Relaxed structures from a DFT study of Mg on Si's site next to Si on N's site in Si3N4 (P63/m)

They can include metastable forms and reference structures, such as a clean host or a free molecule. Learned potentials proposed many of the starting structures, and made any amorphous part.

A periodic cell (MgN95Si72, charge -2, net moment 1 μB), relaxed in HSE06:
168
Lattice="0 -13.173 0 11.4082 -6.5865 0 -3.8027 6.5865 11.6245" pbc="T T T"
N 8.597 -15.362 0.729
Si 4.147 -15.214 0.725
Mg 6.404 -14.258 0.725
Si 10.001 -14.339 0.73
N 5.321 -12.658 0.726
N 8.927 -11.248 0.726
N 1.386 -11.121 0.731
Si -0.213 -10.492 0.733
Si 7.349 -10.5 0.725
N -0.023 -8.78 0.728
N 7.602 -8.793 0.729
N 4.814 -8.737 0.723
Si 1.567 -8.103 0.723
Si 9.192 -8.147 0.734
Si 6.236 -7.745 0.724
N 1.32 -6.397 0.724
N 9.085 -6.424 0.733
N 5.19 -4.862 0.727
Si 3.604 -4.1 0.725
N 0.838 -2.123 0.732
Si 2.238 -1.078 0.729
N 10.405 -17.595 2.189
N 9.957 -13.397 2.193
N 2.207 -13.3 2.215
Si 5.169 -11.933 2.189
Si 9.78 -11.67 2.184
Si 2.183 -11.593 2.203
N 3.765 -10.919 2.229
N 6.58 -10.91 2.232
Si 4.004 -9.224 2.18
N 9.978 -8.607 2.213
N 2.428 -8.508 2.17
N 6.256 -6.835 2.202
Si 1.33 -5.466 2.188
Si 9.029 -5.479 2.184
Si 6.047 -5.113 2.18
N 2.775 -4.562 2.204
N 7.652 -4.466 2.183
N -0.038 -4.41 2.182
Si 0.162 -2.693 2.19
Si 7.896 -15.936 2.272
N 6.457 -15.176 2.444
Si 5.429 -14.685 3.627
N 5.184 -12.943 3.631
N 8.97 -11.214 3.648
N 0.023 -8.776 3.628
N 4.815 -8.74 3.636
Si 1.598 -8.102 3.631
N 5.185 -4.638 3.619
Si 3.595 -3.92 3.588
N 1.01 -2.196 3.625
N 3.798 -2.189 3.624
Si 2.406 -1.142 3.601
N 8.773 -15.467 3.709
Si 10.056 -14.337 3.66
N 1.371 -11.135 3.668
Si -0.224 -10.479 3.655
Si 7.399 -10.484 3.667
N 7.611 -8.779 3.703
Si 9.192 -8.117 3.663
Si 6.234 -7.751 3.651
N 1.339 -6.397 3.651
N 9.053 -6.395 3.652
Si 5.173 -12.021 5.088
Si 2.205 -11.641 5.093
N 3.798 -10.97 5.106
N 6.581 -10.998 5.107
Si 4.012 -9.257 5.083
N 2.438 -8.538 5.073
N -1.416 -6.791 5.104
N 6.206 -6.789 5.094
Si 1.376 -5.427 5.081
Si 8.989 -5.428 5.092
Si -1.59 -5.068 5.093
Si 6.013 -5.064 5.077
N -0.003 -4.388 5.086
N 2.788 -4.417 5.062
N 7.604 -4.393 5.092
Si 0.218 -2.678 5.085
Si 7.82 -2.67 5.103
N -1.368 -1.977 5.105
N 6.244 -1.945 5.132
N 2.374 -0.198 5.074
N -1.011 2.164 5.108
N 8.981 -11.199 6.539
Si 7.393 -10.501 6.549
N 0.001 -8.778 6.535
N 4.829 -8.764 6.524
Si 1.594 -8.095 6.522
Si 9.199 -8.105 6.548
Si 6.225 -7.744 6.54
N 1.395 -6.372 6.53
N 9.013 -6.381 6.54
N 5.173 -4.617 6.53
Si 3.587 -3.908 6.512
N 1.028 -2.175 6.533
N 3.804 -2.192 6.523
Si 2.428 -1.147 6.521
N 8.633 -15.357 6.564
N 5.196 -12.963 6.55
N 1.374 -11.197 6.552
Si -0.21 -10.495 6.559
N 7.609 -8.783 6.562
Si -1.383 -7.741 6.56
Si 5.398 -1.515 6.55
N 2.438 -8.528 7.942
Si 5.179 -12.014 7.997
N 3.799 -10.975 7.999
N 6.593 -11.013 7.992
Si 4.014 -9.254 7.983
N -1.428 -6.788 8.008
N 6.193 -6.789 7.985
Si 1.376 -5.434 7.991
Si -1.594 -5.058 7.995
Si 6.012 -5.066 7.981
N -0.002 -4.384 7.973
N 2.778 -4.406 7.963
N 7.602 -4.392 7.986
Si 0.217 -2.674 7.984
Si 7.819 -2.678 8.004
N -1.359 -1.955 7.99
N 6.234 -1.978 7.997
N 2.399 -0.201 7.976
Si -2.424 1.158 7.991
Si 2.209 1.524 8.001
N -1.013 2.168 8.009
Si 7.382 -10.482 9.439
N 4.97 -8.878 9.376
N -0.005 -8.776 9.448
Si 1.626 -8.098 9.449
Si 6.255 -7.75 9.427
N 1.384 -6.355 9.447
N 5.166 -4.627 9.428
N -2.43 -4.548 9.418
Si 3.595 -3.894 9.405
N 1.013 -2.153 9.432
N 3.807 -2.19 9.381
Si -2.202 -1.518 9.438
Si 5.388 -1.529 9.432
Si 2.432 -1.162 9.419
N -2.461 0.188 9.42
N 5.245 0.192 9.439
N 7.631 -8.777 9.454
Si -1.398 -7.732 9.482
N 1.382 1.949 9.459
Si -0.208 2.665 9.485
N -2.792 4.387 9.464
N 2.654 -8.592 10.632
Si 4.093 -9.35 10.811
N -0.037 -4.332 10.849
N 2.778 -4.322 10.841
Si 5.224 -12.066 10.906
N 3.849 -11.052 10.905
N 6.602 -11.009 10.903
N 6.155 -6.809 10.891
N -1.596 -6.714 10.868
Si 1.368 -5.346 10.888
Si 5.977 -5.083 10.892
Si -1.619 -5.006 10.883
N 7.567 -4.411 10.894
Si 7.767 -2.693 10.898
Si 0.203 -2.638 10.89
N 6.175 -2.02 10.881
N -1.373 -1.922 10.9
N 2.451 -0.248 10.872
Si -2.472 1.119 10.884
Si 2.243 1.474 10.898
N -1.027 2.023 10.87

A periodic cell (MgN95Si72, charge -1), relaxed in HSE06:
168
Lattice="0 -13.173 0 11.4082 -6.5865 0 -3.8027 6.5865 11.6245" pbc="T T T"
Mg 9.174 -9.011 0.623
N 8.618 -15.356 0.72
Si 5.403 -14.717 0.711
Si 10.007 -14.326 0.72
N 5.16 -12.996 0.714
N 1.364 -11.149 0.737
N 8.963 -11.131 0.715
Si 7.226 -10.586 0.72
N 7.313 -8.936 0.731
N -0.012 -8.75 0.723
N 4.673 -8.713 0.729
Si 1.581 -8.111 0.737
Si 6.143 -7.784 0.726
N 1.424 -6.386 0.748
N 5.191 -4.619 0.729
Si 3.603 -3.92 0.73
N 1.062 -2.238 0.696
N 3.809 -2.205 0.721
Si 2.423 -1.164 0.716
Si -0.246 -10.463 0.753
Si 10.328 -6.689 0.95
Si 7.829 -15.863 2.178
N 6.24 -15.146 2.165
N 2.376 -13.382 2.175
N 9.972 -13.363 2.168
Si 5.119 -12.061 2.18
Si 2.17 -11.649 2.184
Si 9.807 -11.646 2.178
N 6.56 -11.119 2.211
N 3.769 -10.987 2.184
Si 3.967 -9.266 2.186
N 2.388 -8.563 2.209
N 10.149 -8.36 2.196
N 6.187 -6.798 2.167
Si 1.375 -5.413 2.179
Si 6.029 -5.076 2.179
N -0.017 -4.366 2.175
N 2.787 -4.412 2.18
N 7.614 -4.402 2.209
Si 0.252 -2.646 2.181
N 10.329 -17.345 2.258
Si 9.057 -5.4 2.297
N 8.612 -15.319 3.632
Si 5.394 -14.705 3.61
Si 10.011 -14.301 3.637
N 5.154 -12.991 3.632
N 1.344 -11.196 3.648
N 8.982 -11.183 3.625
Si 7.383 -10.5 3.617
N 4.826 -8.773 3.62
N 7.628 -8.784 3.607
Si 9.214 -8.051 3.631
Si 6.237 -7.747 3.611
N 1.405 -6.35 3.633
N 5.179 -4.619 3.63
Si 3.595 -3.916 3.632
N 1.062 -2.2 3.649
N 3.807 -2.203 3.62
Si 2.438 -1.153 3.636
Si -0.216 -10.423 3.684
N 0.003 -8.716 3.698
Si 1.588 -8.07 3.652
N 8.994 -6.346 3.763
Si 5.169 -12.016 5.064
Si 2.2 -11.65 5.091
N 3.791 -10.971 5.074
N 6.58 -10.997 5.073
Si 4.018 -9.258 5.078
N 2.44 -8.536 5.089
N -1.422 -6.768 5.088
N 6.193 -6.796 5.073
Si 1.377 -5.415 5.087
Si 6.014 -5.068 5.082
Si -1.596 -5.046 5.088
N -0.003 -4.379 5.089
N 2.787 -4.411 5.086
N 7.596 -4.371 5.12
Si 0.214 -2.664 5.089
Si 7.813 -2.659 5.079
N -1.367 -1.959 5.09
N 6.229 -1.966 5.053
N 2.387 -0.203 5.09
N -1.025 2.217 5.13
Si 8.983 -5.398 5.166
N 8.637 -15.342 6.518
N 5.203 -12.964 6.5
N 8.972 -11.193 6.539
Si 7.385 -10.491 6.531
N 4.831 -8.77 6.53
N 7.609 -8.777 6.524
Si 1.599 -8.099 6.542
Si 9.202 -8.102 6.541
Si -1.376 -7.731 6.534
Si 6.227 -7.741 6.528
N 1.4 -6.377 6.529
N 5.171 -4.627 6.534
Si 3.591 -3.914 6.539
N 1.018 -2.176 6.548
N 3.801 -2.197 6.523
Si 5.393 -1.515 6.496
Si 2.422 -1.157 6.544
N 1.376 -11.204 6.552
Si -0.204 -10.487 6.572
N 0.009 -8.77 6.564
N 9.02 -6.377 6.59
N 6.245 -1.982 7.903
Si 5.183 -12.027 7.959
N 3.802 -10.986 7.975
N 6.576 -10.988 7.979
Si 4.023 -9.276 7.982
N 2.447 -8.554 7.982
N -1.403 -6.783 7.986
N 6.19 -6.797 7.984
Si 1.364 -5.44 7.985
Si -1.607 -5.061 7.996
Si 6.015 -5.07 7.984
N -0.011 -4.392 7.993
N 2.773 -4.427 7.982
N 7.609 -4.395 8.003
Si 0.209 -2.678 8
Si 7.828 -2.676 7.967
N -1.381 -1.982 7.996
N 2.392 -0.221 8.003
Si -2.415 1.156 8.03
Si 2.217 1.505 8.002
N -1.005 2.165 8.015
N 4.82 -8.784 9.439
N 7.585 -8.778 9.429
Si 1.616 -8.13 9.441
Si -1.342 -7.746 9.429
Si 6.204 -7.744 9.44
N 1.364 -6.414 9.419
N 5.164 -4.652 9.431
N -2.458 -4.622 9.445
Si 3.58 -3.943 9.441
N 3.813 -2.23 9.432
Si 5.432 -1.558 9.381
Si -2.232 -1.533 9.441
N 5.221 0.168 9.354
N -2.682 4.351 9.382
Si 7.363 -10.494 9.453
N 0.03 -8.795 9.456
N 1.013 -2.192 9.458
Si 2.436 -1.183 9.459
N -2.383 0.19 9.462
N 1.39 1.963 9.454
Si -0.195 2.666 9.46
N 6.351 -2.107 10.648
Si -3.524 3.863 10.815
N 3.832 -11.051 10.903
N 6.544 -10.941 10.909
Si 4.038 -9.33 10.896
N 2.453 -8.584 10.891
N -1.416 -6.796 10.89
N 6.163 -6.79 10.896
Si 1.316 -5.478 10.873
Si -1.633 -5.068 10.906
Si 6.025 -5.065 10.875
N 2.753 -4.535 10.855
N -0.035 -4.404 10.89
N 7.635 -4.441 10.904
Si 0.164 -2.682 10.896
N -1.419 -1.987 10.891
N 2.379 -0.23 10.904
Si 5.231 1.006 10.888
Si -2.396 1.125 10.914
Si 2.23 1.492 10.905
N -1 2.152 10.906

A periodic cell (MgN95Si72, charge -2, net moment 1 μB), relaxed in HSE06:
168
Lattice="0 -13.173 0 11.4082 -6.5865 0 -3.8027 6.5865 11.6245" pbc="T T T"
Si 11.124 -17.083 0.727
N 8.609 -15.342 0.719
Si 5.39 -14.706 0.714
Si 10.012 -14.323 0.722
N 5.159 -12.987 0.711
N 1.345 -11.162 0.727
N 8.978 -11.129 0.723
Si 7.269 -10.569 0.715
N 7.326 -8.923 0.716
Mg 9.214 -8.855 0.726
N -0.021 -8.768 0.73
N 4.677 -8.709 0.731
Si 1.573 -8.141 0.738
Si 6.153 -7.78 0.726
Si 10.156 -6.577 0.728
N 1.465 -6.416 0.739
N 5.192 -4.609 0.728
Si 3.605 -3.913 0.734
N 1.032 -2.248 0.729
N 3.795 -2.197 0.726
Si 2.388 -1.172 0.728
Si 7.828 -15.869 2.175
N 6.24 -15.143 2.16
N 2.367 -13.384 2.183
N 9.977 -13.367 2.17
Si 5.128 -12.05 2.172
Si 2.163 -11.653 2.177
Si 9.83 -11.631 2.185
N 6.565 -11.107 2.197
N 3.766 -10.99 2.177
Si 3.968 -9.268 2.185
N 2.381 -8.588 2.21
N 6.178 -6.799 2.171
Si 1.417 -5.464 2.179
Si 6.025 -5.077 2.181
N 0.042 -4.451 2.176
N 2.807 -4.428 2.183
N 7.604 -4.405 2.213
Si 0.257 -2.729 2.243
N 10.321 -17.382 2.259
Si 9.032 -5.443 2.255
N 10.114 -8.774 2.448
N 8.612 -15.325 3.632
Si 5.404 -14.702 3.608
Si 10.011 -14.305 3.632
N 5.162 -12.987 3.622
N 1.345 -11.198 3.645
N 8.962 -11.243 3.637
Si 7.39 -10.512 3.611
N 4.815 -8.768 3.62
N 7.61 -8.797 3.643
Si 6.238 -7.753 3.615
N 1.443 -6.379 3.644
N 5.181 -4.617 3.634
Si 3.599 -3.913 3.635
N 3.822 -2.201 3.621
Si 2.444 -1.158 3.644
Si -0.225 -10.438 3.674
N -0.002 -8.731 3.697
Si 1.587 -8.098 3.657
Si 9.228 -8.121 3.682
N 9.016 -6.386 3.745
N 1.106 -2.232 3.683
Si 5.17 -12.013 5.052
Si 2.199 -11.649 5.086
N 3.792 -10.971 5.067
N 6.576 -10.996 5.065
Si 4.018 -9.259 5.078
N 2.433 -8.556 5.098
N -1.41 -6.782 5.093
N 6.19 -6.793 5.073
Si 1.382 -5.421 5.083
Si 8.99 -5.423 5.144
Si -1.596 -5.061 5.085
Si 6.018 -5.066 5.082
N -0.003 -4.388 5.087
N 2.792 -4.415 5.088
N 7.605 -4.382 5.113
Si 0.212 -2.668 5.102
Si 7.819 -2.669 5.081
N 6.237 -1.965 5.053
N 2.39 -0.2 5.094
N -1.026 2.206 5.127
N -1.359 -1.955 5.168
N 8.634 -15.345 6.526
N 5.202 -12.958 6.486
N 1.374 -11.202 6.547
N 8.971 -11.2 6.534
Si 7.39 -10.483 6.51
N 4.828 -8.757 6.527
N 7.611 -8.77 6.53
Si 1.594 -8.101 6.543
Si -1.379 -7.737 6.539
Si 6.231 -7.734 6.528
N 1.404 -6.378 6.53
N 5.175 -4.614 6.532
Si 3.592 -3.907 6.538
N 3.804 -2.191 6.518
Si 5.396 -1.508 6.493
Si 2.423 -1.154 6.547
Si -0.208 -10.489 6.566
N 0.006 -8.773 6.566
Si 9.204 -8.09 6.578
N 9.012 -6.366 6.598
N 1.031 -2.185 6.561
Si 5.188 -12.013 7.937
N 6.241 -1.957 7.905
N 3.803 -10.97 7.961
N 6.576 -10.965 7.952
Si 4.02 -9.259 7.98
N 2.438 -8.55 7.985
N -1.407 -6.784 7.99
N 6.191 -6.781 7.976
Si 1.367 -5.432 7.982
Si -1.607 -5.061 7.992
Si 6.011 -5.058 7.986
N -0.011 -4.39 7.991
N 2.776 -4.42 7.982
N 7.602 -4.381 8.01
Si 0.214 -2.674 8.007
Si 7.815 -2.662 7.983
N -1.368 -1.971 8.019
N 2.386 -0.21 8.002
Si -2.421 1.173 8.03
Si 2.217 1.516 7.997
N -1.01 2.179 8.013
N 5.212 0.199 9.336
Si 7.38 -10.436 9.404
N 4.809 -8.739 9.429
N 7.603 -8.728 9.391
Si 1.605 -8.115 9.44
Si -1.356 -7.743 9.438
Si 6.208 -7.716 9.437
N 1.363 -6.401 9.418
N 5.158 -4.658 9.431
N -2.46 -4.611 9.434
Si 3.585 -3.93 9.443
N 3.804 -2.215 9.417
Si -2.216 -1.509 9.449
Si 5.421 -1.537 9.392
N 1.382 1.971 9.446
N -2.698 4.362 9.401
N 0.022 -8.785 9.457
N 1.015 -2.188 9.466
Si 2.433 -1.17 9.461
N -2.362 0.21 9.463
Si -0.201 2.675 9.459
N 6.307 -2.192 10.625
Si 5.23 -12.031 10.825
N 6.517 -10.796 10.819
Si 7.86 -2.727 10.839
N 3.802 -10.992 10.862
Si 4.027 -9.283 10.887
N 2.439 -8.555 10.89
N -1.433 -6.797 10.898
N 6.172 -6.779 10.9
Si 1.326 -5.466 10.874
Si -1.641 -5.066 10.901
Si 6.027 -5.042 10.886
N 2.762 -4.523 10.857
N -0.037 -4.404 10.889
N 7.647 -4.449 10.913
Si 0.166 -2.683 10.9
N -1.421 -2.002 10.893
N 2.374 -0.213 10.904
Si -2.386 1.125 10.924
Si 2.223 1.509 10.899
N -0.995 2.16 10.91
